DFT results

According to HSE06, an AlCu$_2$Co$_2$(10$\bar{1}$1) slab [R$\bar{3}$m] (6.6 Å thick film) has an average DOS within approximately ±0.2 eV of the Fermi level of 0.248 states/eV per atom, a spin polarization P close to the Fermi level of 4.47 % and a maximum local spin moment of 1.940 Bohr magnetons.
At the r2SCAN level, Ag$_2$Cu$_2$LaSi$_2$ [P2/m] shows a cell length a of 4.160 Å, a b-axis lattice constant of 4.362 Å, a lattice constant c of 7.002 Å, a calculated density of 7.366 g/cc, an average distance from each atom to its closest neighbor of 2.568 Å and a mean separation ⟨d⟩ between silver and its 2 closest neighbors of 2.511 Å.
At the r2SCAN level, Ga$_4$AgCa [C2/m] shows a cell length a of 9.676 Å, a b-axis lattice constant of 6.218 Å, a lattice constant c of 8.130 Å, a calculated density of 5.991 g/cc, an average distance from each atom to its closest neighbor of 2.654 Å and a lattice angle β of the conventional cell of 104.6 degrees.
According to HSE06, the (100) surface of Sr2Ag2NiO2Se2 [I4/mmm] (7.9 Å film) has a maximum local spin moment of 1.687 Bohr magnetons.
According to LDA, an In$_5$Rh$_2$(100) slab [C2/m] (13.2 Å thick film) has an E$_{vac}$ − E$_F$ of 4.39 eV.
According to PBEsol, Pd$_2$Mg [Pnma] has a mean atomic volume of 15.1 A^3/atom.
At the PBEsol+DMFT level, titanium-site molybdenum ($\mathrm{Mo_{Ti}}$) (site 1 of 3) in Ti$_3$HfC$_2$N$_2$ [P4mm] (site fraction 1/12) shows a maximum long-time d-shell magnetic moment in the paramagnetic phase of 0.201 Bohr magnetons and a largest instantaneous d-shell moment m$_{inst}$ of 1.714 Bohr magnetons.
According to PBEsol, Co$_2$Fe$_2$Ge [R$\bar{3}$m] has an average DOS within approximately ±0.2 eV of the Fermi level of 0.697 states/eV per atom, a spin polarization P close to the Fermi level of -35.72 %, a Hill-averaged shear modulus G$_H$ of 90.69 GPa, a Hill Young's modulus E$_H$ of 237.5 GPa, an elastic stiffness constant C$_{11}$ of 378.2 GPa and an elastic stiffness constant C$_{12}$ of 147.7 GPa.
At the r²SCAN+rVV10 level, ruthenium-site zinc ($\mathrm{Zn_{Ru}}$) in Ru$_2$Ca$_2$O$_7$ [I4$_1$/amd] (site fraction 1/8) shows an average DOS within approximately ±0.4 eV of the Fermi level of 0.678 states/eV per atom.
According to PET-OMAD-S (machine-learned potential), Mo$_3$TaNb$_{12}$ [Amm2] has a bulk modulus B of 167 GPa.
According to vdW-DF2, the (10-10) surface of ScZr2Zn6 [P6/mmm] (12.8 Å film) has an average DOS within approximately ±0.2 eV of the Fermi level of 1.044 states/eV per atom.
At the PBEsol level, Zn$_2$Pu [Fd$\bar{3}$m] shows a magnetic moment per atom of 1.80 μ_B/atom.
According to HSE12, ZnBe$_2$Se$_3$ [Cc] has a theoretical largest E$_g$ near the Fermi energy of 3.841 eV and a theoretical E$_{LUMO}$ − E$_{HOMO}$ of 3.841 eV.
At the r²SCAN+SOC level, a Pd$_4$As(001) slab [P$\bar{4}$2$_1$c] (8.5 Å thick film) (remark: doubtful: it includes the strain energy of another functional's geometry) shows a surface energy σ of 1.55 J m⁻².
At the GAM level, As substituting for S (site 2 of 3) in Ba2Sn3S8 [C2/m] (1 in 16) (remark: doubtful: it includes the strain energy of another functional's geometry) shows a substitution energy E$_{sub}$ of 1.81 eV.
According to vdW-DF-cx, MnRhNiAl [F-43m] has an average DOS within approximately ±0.2 eV of the Fermi level of 0.598 states/eV per atom, an average v$_F$ of 3.876 10⁵ m/s, a spin polarization P close to the Fermi level of -23.95 % and a maximum local spin moment of 3.507 Bohr magnetons.
At the r2SCAN level, a pyrite-type SiN$_2$(001) slab (11.1 Å thick film) shows a surface energy σ of 2.51 J m⁻².
According to r2SCAN, Ti2SiGe3 [C2] has a mean atomic volume of 15.4 A^3/atom.
According to HSE06, ZnCd$_3$Se$_2$Te$_2$ [Amm2] has a cell length a of 4.400 Å, a b-axis lattice constant of 8.877 Å and a lattice constant c of 12.49 Å.
According to PET-OMat-S (machine-learned potential), Mg3Y3PtSi2 [P-62m] (remark: without LO-TO splitting) has a highest-frequency Γ mode without LO–TO splitting of 308 cm^-1.
At the r2SCAN level, the (110) surface of YbIr [Pm-3m] (9.3 Å film) shows a surface energy σ of 1.53 J m⁻².
At the r2SCAN level, RuY$_2$F$_2$ [I4/mmm] shows a mean atomic volume of 16.2 A^3/atom.
According to r²SCAN+SOC, zinc-site cadmium ($\mathrm{Cd_{Zn}}$) in AlZn [P4/mmm] (site fraction 1/16) has an average DOS within approximately ±0.4 eV of the Fermi level of 0.313 states/eV per atom.
At the r²SCAN+rVV10 level, a lead sesquioxide(001) slab [P2$_1$/c] (14.4 Å thick film) shows an electron affinity (EA) of 4.38 eV.